Simulation summary

* TaVC (space group P3m1, #156): PBE ΔEf -0.53 eV/atom